[hybrid DFT (HSE06)] La6GeAs3S2 [P-1], neutral S self-interstitial (S_i), simulation box of 36 atoms: electronic density of states near the Fermi level (within about 0.4 eV) = 0.211 states/eV per atom
[r2SCAN+SOC] Rh3ScY2 [Cmmm], (100) facet, 9.4 Å thick film (remark: doubtful: it includes the strain energy of another functional's geometry): E_surf = 1.50 J m-2
[DFT (PBEsol)] AlIn2As3 [Cmc21]: V/N = 26.2 Å³ per atom
[DFT (PBEsol)] Al5P3As2 [C2]: V/N = 21.5 Å³ per atom